Simulation summary

crystal; space group; method; energy separation to the next valence band of the same spin [eV]
Na3TcBr7; Cm; r2SCAN+rVV10; 0.11